Simulation summary

At the HSE06, as a correction to r2SCAN+rVV10 level, the K4ThO4 (001) surface (C2/m) shows an ionization energy (HSE06) of 2.11 eV and an electron affinity χ of the lowest-energy surface calculated with HSE06 of -0.56 eV. According to DFT (r2SCAN), the Sc(TeO3)F (100) surface (P21/m) has a surface energy per unit area of 0.46 J m⁻². At the DFT (r2SCAN) level, the ScPd3Sn (110) surface (Cmcm) shows an electron work function of 4.31 eV. At the DFT (PBEsol) level, Cu2ZrTe3 (C2/m) shows a bulk modulus B_0 of 48 GPa. At the DFT (r2SCAN) level, Eu5Zr3S12 (P-62m) shows an elongation of the equilibrium crystal habit of 1.47, an equilibrium morphology flatness of 1, a percentage of total facet area from the dominant form in the equilibrium morphology of 59 %, an area-weighted mean surface energy from the Wulff construction of 0.57 J m⁻², a formation energy E_f of 5 nm NPs of -2.024 eV atom⁻¹ and an ECS sphericity of 0.92. According to r2SCAN+rVV10, Sr2F5 (R-3m) has an average volume per atom of 14.8 A^3/atom. According to DFT (r2SCAN), Mn4Fe3Al (C2/m) has an E_form of -0.01 eV atom⁻¹. According to DFT (r2SCAN), Ba5SnIr4O18 (P1) has an average volume per atom of 15.9 A^3/atom. At the hybrid DFT (HSE06) level, LuY15Ag16Se32 (P1) shows a density ρ of 5.97 g/cm^3 and an energy relative to competing phases of 6 meV/atom. At the r2SCAN+rVV10 level, Li2MnI6 (R-3) shows a shear modulus μ of 9 GPa and a Young modulus of 23 GPa. According to r2SCAN+rVV10, Pt2Mo-type MoNi2 has an elongation of the equilibrium crystal habit of 1.01, an equilibrium morphology flatness of 1.078, a percentage of total facet area from the dominant form in the equilibrium morphology of 34 %, an area-weighted mean surface energy from the Wulff construction of 3.12 J m⁻², a formation energy E_f of 5 nm NPs of 0.249 eV atom⁻¹ and an ECS sphericity of 0.95. At the B3LYP level, scheelite-type BaWO4 (I41/a) shows an average volume per atom of 17.5 A^3/atom. According to r2SCAN+rVV10, dufrenoysite Pb2As2S5 has an equilibrium morphology flatness of 1.039. According to r2SCAN+U, ZnCo3Fe8O16 (Cm) has a bulk modulus B_0 of 190 GPa. According to DFT (r2SCAN), MoBe4 (I4/mmm) has a density ρ of 4.78 g/cm^3, an energy relative to competing phases of 80 meV/atom, an E_coh per atom of 4.31 eV atom⁻¹ and an electronic density of states at the Fermi level N(E_F) of 0.07 per eV per atom. Experimentally, HgGa2S4 (I-4) has a density of 5 g/cm³ (defect chalcopyrite). At the r2SCAN+rVV10 level, defect chalcopyrite HgGa2S4 shows a density ρ of 4.96 g/cm^3, an energy relative to competing phases of -26 meV/atom and an E_coh per atom of 3.39 eV atom⁻¹.